DFT results

Compound, System, Functional, Mean atomic volume [A^3/atom]
L21 TaFe2Al, +2.4% biaxial strain parallel to (110), EAM (force field), 13.9